TiI4 on clean Cu(111), coverage 1.14 × 10¹⁴ cm⁻², molecular state by rev-vdW-DF2 => shortest Ti_ads–Cu_surf bond distance 2.34 Å